Q: What does transition-state theory on r²SCAN+rVV10 (no better than guessing on published processes) give for the initial uptake of HfCl4 after the inhibitor CF3COOH (100 Pa; a full layer wherever it stays) on bare Cu(111) versus amorphous SiO2 with 4.1 OH per nm² (precursor at 10 Pa) (remark: this method missed its lab check on sticking probabilities; first steps on ideal surfaces, not a film's selectivity; one patch of a glass that a learned potential made; the slab has a lower form; this approach missed its lab check on selectivity; uptake on Cu(111) is rough)?
A: The log10 of the uptake rate on Cu(111) over that on SiO2 (150 °C) is -18.6 and the log10 of the uptake rate on Cu(111) over that on SiO2 (250 °C) is -15.7.